Simulation summary

HfTi2SiO8 [Cmm2], (010) surface, 9.7 Å film | GGA-PBEsol | ionization potential (IP) 7.00 eV
BaZnO2 [Pna21], (100) surface plane, 12.6 Å thick | HSE12 | computed energy band gap 3.14 eV
Ba2AlTaO6 [R-3m] | r²SCAN | lattice constant a 5.757 Å | lattice constant c 28.12 Å
TiCu3Zn4 [P4/mmm], neutral Zn monovacancy, 32-atom simulation cell | HSE | DOS within ~0.4 eV of E_F 0.406 states/eV per atom
LiSr2Fe2N3 [C2/c], neutral antisite Fe on the Sr sublattice, 32-atom simulation cell, with respect to the elemental phases | HSE (remark: doubtful: it includes the strain energy of another functional's geometry) | energy of formation 3.41 eV
SnPtS2Te2 [Pm] | MACE-MPA-0+D3(BJ) (machine-learned potential) | bulk modulus B 56 GPa
Ca2Zn3Ga4Al [P-4m2], neutral Zn monovacancy (5-fold site), 40-atom simulation cell | r2SCAN+SOC | DOS within ~0.4 eV of E_F 0.299 states/eV per atom
Ag3Br2Cl2 [P-1], (100) surface plane, 7.8 Å thick | vdW-DF2 | surface energy 0.32 J/m^2
Hf3ZrC2N2 [R3m], (11-20) surface plane, 8.1 Å thick | r2SCAN+SOC (remark: doubtful: it includes the strain energy of another functional's geometry) | surface energy 3.33 J/m^2
In3AlSb4 [P-1], neutral H interstitial, 32-atom cell | r²SCAN | largest host-atom relaxation distance 0.339 Å
KNa2P [Pmmn], (010) surface plane, 16.0 Å thick | vdW-DF3-opt2 | conduction band minimum below the vacuum level 2.58 eV
Nb15In [Pm-3m], neutral interstitial O, 32-atom simulation cell | N12 | DOS within ~0.4 eV of E_F 1.052 states/eV per atom
Ca3YAu4 [Im-3m], neutral interstitial O, 32-atom simulation cell, with respect to the elemental phases | BEEF-vdW (remark: doubtful: it includes the strain energy of another functional's geometry) | energy of formation -3.14 eV
MgLa2Ga2 [P4/mbm] | LDA | DOS within ~0.4 eV of E_F 1.046 states/eV per atom
Ta2MoPd [P4/mmm], (110) surface plane, 4.6 Å thick | PBEsol+DMFT | maximum dynamically screened moment of a d shell in the paramagnetic state 0.016 Bohr magnetons | largest instantaneous d-electron local moment 1.726 Bohr magnetons | quasiparticle mass enhancement 1/Z 1.022
Li2CdSiO4 [Pmn21], Bi-for-Si substitution, substituted fraction x = 1/4 | HSE (remark: doubtful) | computed largest spacing between adjacent energy levels near the Fermi level 1.462 eV
Mg4Pb4S7Se [C2/m], Li-for-Mg substitution (next to 5 S and 1 Se), substituted fraction x = 1/8 | r²SCAN | lattice constant a 26.50 Å | b 3.948 Å | lattice constant c 6.835 Å | average of the 6 shortest interatomic distances from the doping site 2.754 Å | change in average atomic volume -0.686 %
HfCo2Ga [Fm-3m], neutral Hf monovacancy, 32-atom simulation cell, with respect to the elemental phases | MACE-MPA-0 (machine-learned potential) | energy of formation 3.52 eV
BaPd2GeAs [I4/mmm], (100) surface plane, 8.8 Å thick | v2-sregTM | DOS within ~0.2 eV of E_F 0.507 states/eV per atom
CaAu2In [P63/mmc], (10-10) surface plane, 12.2 Å thick | r²SCAN | surface energy 1.03 J/m^2
MoVS3Se [P3m1] | r2SCAN+D3(BJ) | DOS within ~0.4 eV of E_F 0.155 states/eV per atom | spin polarization near the Fermi level -46.36 % | largest on-site spin moment 0.960 Bohr magnetons
D019 Ni3In, Pb-for-In substitution, substituted fraction x = 1/6 | rVV10 (remark: doubtful) | M_tot per cell 1.893 Bohr magnetons
Hf3Se2 [I4/mmm], sheet, 3 layers | optB86b-vdW (remark: doubtful) | work function Φ 4.05 eV
Mn4Rh4CoIr3Si4 [P-43m] | HSE | net magnetic moment μ 1.26 μB/atom
AgAuHgO4 [P-1] | r²SCAN | E_mix (ref. Ag2HgO4 and Au2HgO4, both I41/a) -5.122 meV atom⁻¹
BaCuSn [P4/nmm], (100) surface plane, 9.4 Å thick | r²SCAN | average nearest-neighbor distance 2.857 Å | geometric slab thickness excluding atomic radii 7.504 Å | minimum interatomic distance 2.577 Å
Ge3SiC [Cm], (010) surface, 3.7 Å film | HSE | computed energy band gap 1.12 eV
orthorhombic ZnSiN2, Pt-for-Zn substitution, substituted fraction x = 1/8 | GGA-PBEsol | M_tot per cell 2 Bohr magnetons | largest on-site spin moment 0.839 Bohr magnetons
TaSn2S3Se3 [P3m1], As substituting for Se (site 1 of 3), 1 in 12 | HSE06+D3(BJ) | energy of substitution 1.77 eV
MnPdNiGa [I-4m2], (100) surface, 5.7 Å film | r²SCAN | work function Φ 4.31 eV
wurtzstannite Cu2MnGeS4, neutral antisite Cu on the Ge sublattice, 32-atom simulation cell | GGA-PBEsol | M_tot per cell 17 Bohr magnetons | largest on-site spin moment 3.788 Bohr magnetons
Sc5AsTe5 [C2/m], Lu-for-Sc substitution (site 3 of 3), substituted fraction x = 1/20 | r2SCAN+SOC | DOS within ~0.4 eV of E_F 0.389 states/eV per atom